First-principles data

La2AgGa3 in P3m1 was studied in r²SCAN, where its mean La Bader volume equals 23.5 Å^3, its mean Ag Bader volume equals 24.4 Å^3 and its mean Ga Bader volume equals 24.3 Å^3. Ni₄Zr₃As₄ in I4̄2m, #121 was studied in r²SCAN, where its mean Zr Bader volume equals 13.6 Å^3, its mean Ni Bader volume equals 14.5 Å^3 and its mean As Bader volume equals 23.2 Å^3. RuLiF₄ in P2₁/c, #14 was studied in r²SCAN, where its mean Li Bader volume equals 3.0 Å^3, its mean Ru Bader volume equals 12.2 Å^3 and its mean F Bader volume equals 12.9 Å^3. Within r²SCAN, AlIn₂Au₈ in C2/m, #12 is found to have a mean Au Bader volume of 21.5 Å^3, a mean In Bader volume of 17.1 Å^3 and a mean Al Bader volume of 5.4 Å^3. Sn₄Ga₃CuSr₂ in P4̄m2, #115 was studied in r²SCAN, where its mean Sr Bader volume equals 21.2 Å^3, its mean Cu Bader volume equals 20.1 Å^3, its mean Ga Bader volume equals 22.6 Å^3 and its mean Sn Bader volume equals 30.5 Å^3. Within r²SCAN, PtTbSb in F4̄3m, #216 is found to have a mean Tb Bader volume of 17.1 Å^3, a mean Pt Bader volume of 26.0 Å^3 and a mean Sb Bader volume of 28.5 Å^3. Within r²SCAN, Y5Ge3S in P63/mcm is found to have a mean Y Bader volume of 16.7 Å^3, a mean Ge Bader volume of 34.9 Å^3 and a mean S Bader volume of 23.2 Å^3. Within r²SCAN, Zn₂Au₆Mg in P3̄m1, #164 is found to have a mean Mg Bader volume of 5.3 Å^3, a mean Au Bader volume of 20.2 Å^3 and a mean Zn Bader volume of 11.8 Å^3. Within r²SCAN, GaCsGeO₄ in P6₃, #173 is found to have a mean Cs Bader volume of 33.4 Å^3, a mean Ga Bader volume of 8.8 Å^3, a mean Ge Bader volume of 7.8 Å^3 and a mean O Bader volume of 17.2 Å^3. Ga₂RuCo in P4/mmm, #123 was studied in r²SCAN, where its mean Co Bader volume equals 12.2 Å^3, its mean Ru Bader volume equals 15.9 Å^3 and its mean Ga Bader volume equals 11.2 Å^3. SnPd₅Sc in P4/mmm, #123 was studied in r²SCAN, where its mean Sc Bader volume equals 9.9 Å^3, its mean Pd Bader volume equals 18.5 Å^3 and its mean Sn Bader volume equals 17.3 Å^3. NpBaRb₂O₅ in Immm, #71 was studied in r²SCAN+U, where its mean Rb Bader volume equals 26.1 Å^3, its mean Ba Bader volume equals 26.7 Å^3, its mean Np Bader volume equals 13.5 Å^3 and its mean O Bader volume equals 16.0 Å^3.